Formula	Symmetry	Case	Method	Result
CN	Pnnm, #58	under biaxial strain of -4.5% in the (010) plane, other dimensions fixed	DFT-r2SCAN	energy relative to the unstrained cell 95.64 meV/atom; mean in-plane stress, positive in tension -60.77 GPa
Pb2SeTe	R-3m, #166	under biaxial strain of +3% in the (0001) plane	DFT-r2SCAN	energy relative to the unstrained cell 11.58 meV/atom; mean in-plane stress, positive in tension 1.878 GPa
CdZn3Se3Te	Pmm2, #25	ε_[010] = +2.4%, uniaxial	PET-OMat-S (machine-learned potential)	energy relative to the unstrained cell 2.797 meV/atom; uniaxial stress, positive in tension 1.404 GPa
B2 CoFe	Pm-3m	+2.4% biaxial strain in the (110) plane	MEAM (force field)	energy relative to the unstrained cell 16.40 meV/atom; mean in-plane stress, positive in tension 8.869 GPa
CdZnSeTe	Pmm2	+3% biaxial strain in the (001) plane	SOGGA	energy relative to the unstrained cell 7.470 meV/atom; mean in-plane stress, positive in tension 1.463 GPa
strontium calcium oxide Sr3CaO4	Pm-3m, #221	ε_[001] = -1%, uniaxial	DFT-r2SCAN	energy relative to the unstrained cell 0.994 meV/atom; uniaxial stress, positive in tension -1.852 GPa
2H-AgAlO2	-	under biaxial strain of +1% in the (0001) plane	DFT-r2SCAN	energy relative to the unstrained cell 2.413 meV/atom; mean in-plane stress, positive in tension 3.749 GPa
SnGe7C4	P3m1	+0.5% uniaxial strain along [11-20]	PET-MAD-S 1.6 (machine-learned potential)	energy relative to the unstrained cell 0.219 meV/atom; uniaxial stress, positive in tension 0.915 GPa
indium sulfide In2S3	C2/m, #12	under biaxial strain of +2% in the (001) plane	DFT-r2SCAN	energy relative to the unstrained cell 6.229 meV/atom; mean in-plane stress, positive in tension 2.049 GPa
antiperovskite Sr3SnO	Pm-3m	+1.6% uniaxial strain along [001]	DFT-HSE06	energy relative to the unstrained cell 1.943 meV/atom; uniaxial stress, positive in tension 1.480 GPa
SnSi2Ge3	I-4m2, #119	ε_[001] = +1%, uniaxial	r²SCAN-L	energy relative to the unstrained cell -0.773 meV/atom; uniaxial stress, positive in tension 0.827 GPa
Ga3AlP2Sb2	Cmm2	+1.5% uniaxial strain along [001]	rVV10+SOC	energy relative to the unstrained cell 1.224 meV/atom; uniaxial stress, positive in tension 1.037 GPa
Li3Sc3Ag3Al2Ga	Imm2, #44	under biaxial strain of -0.5% in the (001) plane	DFT-PBEsol	energy relative to the unstrained cell 0.289 meV/atom; mean in-plane stress, positive in tension -0.569 GPa
InGeTe2	R-3m, #166	under biaxial strain of +3% in the (0001) plane	PET-OMAD-S (machine-learned potential)	energy relative to the unstrained cell 9.343 meV/atom; mean in-plane stress, positive in tension 1.794 GPa
PtAg3	Pm-3m	-1% uniaxial strain along [001]	MACE-MPA-0 (machine-learned potential)	energy relative to the unstrained cell 0.338 meV/atom; uniaxial stress, positive in tension -0.611 GPa
BaSiN2	I-42d, #122	under biaxial strain of +1.6% in the (110) plane	PET-OMat-S (machine-learned potential)	energy relative to the unstrained cell 3.274 meV/atom; mean in-plane stress, positive in tension 2.184 GPa
indium telluride InTe	R-3m, #166	under biaxial strain of -2.4% in the (0001) plane, other dimensions fixed	PET-OMAD-S+D3(BJ) (machine-learned potential)	energy relative to the unstrained cell 8.914 meV/atom; mean in-plane stress, positive in tension -1.870 GPa
In3Ga2P3As2	Imm2, #44	under biaxial strain of +2% in the (001) plane	GAM	energy relative to the unstrained cell 5.636 meV/atom; mean in-plane stress, positive in tension 1.775 GPa
gallium aluminum oxide GaAlO2	R-3m, #166	ε_[1-100] = +2.4%, uniaxial	PET-MAD-S 1.6 (machine-learned potential)	energy relative to the unstrained cell 6.006 meV/atom; uniaxial stress, positive in tension 7.573 GPa
chalcopyrite BeSiN2	I-42d, #122	under biaxial strain of -1.5% in the (100) plane	PET-OMat-S (machine-learned potential)	energy relative to the unstrained cell 5.165 meV/atom; mean in-plane stress, positive in tension -6.596 GPa
Ge3Si5	R3m, #160	+1.6% [0001] uniaxial strain, lateral dimensions fixed	Tersoff (force field)	energy relative to the unstrained cell 2.928 meV/atom; uniaxial stress, positive in tension 2.772 GPa
B4N3As	P3m1	-1.2% biaxial strain in the (0001) plane	PET-MAD-S 1.6 (machine-learned potential)	energy relative to the unstrained cell 2.712 meV/atom; mean in-plane stress, positive in tension -4.741 GPa
scandium indium gallium nitride ScInGaN3	P3m1, #156	+1.5% [0001] uniaxial strain, lateral dimensions fixed	MACE-MPA-0 (machine-learned potential)	energy relative to the unstrained cell 2.797 meV/atom; uniaxial stress, positive in tension 5.235 GPa
MgAl2O4 spinel	-	ε_[110] = +2%, uniaxial	DFT-PBEsol	energy relative to the unstrained cell 2.979 meV/atom; uniaxial stress, positive in tension 4.964 GPa